Formula; Space group; Case; Method; Result
LaEuPo2; P4/mmm, tetragonal; -; PBEsol; lowest Γ-point phonon frequency excluding acoustic modes (imaginary reported as negative) 37.20 1/cm
Y2CuGe; Amm2, orthorhombic; -; PET-OMAD-S (machine-learned potential); lowest Γ-point phonon frequency excluding acoustic modes (imaginary reported as negative) 113.4 1/cm
CsLuTe2; R-3m, rhombohedral; -; r2SCAN; "lowest Γ-point phonon frequency excluding acoustic modes (imaginary reported as negative) 50.05 1/cm; relative permittivity εr (electronic contribution, averaged over directions) 5.889; zero-frequency electronic refractive index (directional average) 2.427; double refraction (ne − no) -0.271"
ordered CsNaCdTe1.5Se0.5; C2, monoclinic; -; r2SCAN; "lowest Γ-point phonon frequency excluding acoustic modes (imaginary reported as negative) 36.24 1/cm; relative permittivity εr (electronic contribution, averaged over directions) 5.121; zero-frequency electronic refractive index (directional average) 2.263"
hexagonal gallium telluride; P63/mmc, hexagonal; +1.2% uniaxial strain along [1-100]; rVV10; lowest Γ-point phonon frequency excluding acoustic modes (imaginary reported as negative) 16.56 1/cm
Ni3InSn2; P6/mmm; +1.5% biaxial strain in the (0001) plane; PET-OMat-S (machine-learned potential); lowest Γ-point phonon frequency excluding acoustic modes (imaginary reported as negative) 74.87 1/cm
Pb4SnTe5; I4/mmm, tetragonal; -; PBEsol; lowest Γ-point phonon frequency excluding acoustic modes (imaginary reported as negative) 14.35 1/cm
Ni3In2Ge; P6/mmm; -2.4% biaxial strain in the (11-20) plane; PBEsol; lowest Γ-point phonon frequency excluding acoustic modes (imaginary reported as negative) -47.22 1/cm
RbKZn2Bi2; P-3m1; -; PBEsol; lowest Γ-point phonon frequency excluding acoustic modes (imaginary reported as negative) 32.35 1/cm
BiSbAlS4I; Cm, monoclinic; -; r²SCAN+D3(BJ); lowest Γ-point phonon frequency excluding acoustic modes (imaginary reported as negative) 44.99 1/cm
Ti3N4; R-3m; -; PET-OMAD-S (machine-learned potential); lowest Γ-point phonon frequency excluding acoustic modes (imaginary reported as negative) 41.98 1/cm
ScGaAl2O6; R3m; -; r2SCAN; "lowest Γ-point phonon frequency excluding acoustic modes (imaginary reported as negative) 117.7 1/cm; relative permittivity εr (electronic contribution, averaged over directions) 3.621; zero-frequency electronic refractive index (directional average) 1.903; double refraction (ne − no) -0.060"
AlPbTe3; P-31m, trigonal; -; LDA; lowest Γ-point phonon frequency excluding acoustic modes (imaginary reported as negative) -35.02 1/cm
ScCo2Sn; Fm-3m; -; MACE-MPA-0 (machine-learned potential); lowest Γ-point phonon frequency excluding acoustic modes (imaginary reported as negative) 182.0 1/cm
La3YO6; P3m1, trigonal; -; r2SCAN; "lowest Γ-point phonon frequency excluding acoustic modes (imaginary reported as negative) 65.19 1/cm; lattice thermal conductivity at 300 K, averaged over x, y and z 2.621 W/mK; lattice contribution to the thermal conductivity normal to the c axis at 300 K 2.711 W/mK; κph ∥ c at 300 K 2.440 W/mK; isotopically pure lattice thermal conductivity κ_pure at 300 K, averaged over x, y and z 2.621 W/mK"
In6N3PAs2; P31m; at 8 GPa; PBEsol; lowest Γ-point phonon frequency excluding acoustic modes (imaginary reported as negative) 34.53 1/cm
Ca2Y4SO7; R3m; -; r2SCAN; "lowest Γ-point phonon frequency excluding acoustic modes (imaginary reported as negative) 76.68 1/cm; relative permittivity εr (electronic contribution, averaged over directions) 3.766; zero-frequency electronic refractive index (directional average) 1.940; double refraction (ne − no) 0.021"
LuRhH6; R-3m, rhombohedral; on the lattice of LaRhH6; HSE06; lowest Γ-point phonon frequency excluding acoustic modes (imaginary reported as negative) -385.7 1/cm
Pd7Ga; Fm-3m, cubic; on the lattice of Pd7Sn; MACE-MPA-0 (machine-learned potential); lowest Γ-point phonon frequency excluding acoustic modes (imaginary reported as negative) 17.85 1/cm
Sr3Ca3CoCu2Al3; Cm, monoclinic; -; PET-OMat-S (machine-learned potential); lowest Γ-point phonon frequency excluding acoustic modes (imaginary reported as negative) 67.01 1/cm
La3In2Ga; P-3m1, trigonal; +1.5% uniaxial strain along [11-20], other dimensions held; HSE06; lowest Γ-point phonon frequency excluding acoustic modes (imaginary reported as negative) 61.76 1/cm
CsLiO; P4/nmm, tetragonal; -; PET-OMat-S (machine-learned potential); lowest Γ-point phonon frequency excluding acoustic modes (imaginary reported as negative) 31.45 1/cm
VCoGa2; P4/mmm, tetragonal; -; PET-OMat-S (machine-learned potential); lowest Γ-point phonon frequency excluding acoustic modes (imaginary reported as negative) 147.4 1/cm
BeZn2Te3; P3m1, trigonal; at 1 GPa; HSE06; lowest Γ-point phonon frequency excluding acoustic modes (imaginary reported as negative) 40.88 1/cm